BEEF-vdW on rescaled rev-vdW-DF2 geometries gives In-substituted IrSi(011) (Si-terminated, one Si → In, site depth 1.5 Å) (lattice parameters b < a < c) (remark: the same calculation in rev-vdW-DF2 missed its lab check on pure metals; metastable, as the impurity lies lower away from the site; reference state: a whole plane shifted sideways, so it may depend on the slab's size) a segregation energy E_seg with respect to the same type of site at a depth of 4.5 Å (negative if this site is favoured) of 0.10 eV.

r²SCAN gives an interstitial cobalt atom in ferroelectric orthorhombic hafnium dioxide (remark: this charge state isn't settled) a Bader charge of the Co atom in charge state +5 of 1.55 e, a Bader charge of the Co atom in charge state +4 of 1.51 e and a Bader charge of the Co atom in charge state +2 of 1.07 e.